DFT results

- monoclinic BaTeCl (space group C2/m): hybrid DFT (HSE06) calculated energy band gap 2.43 eV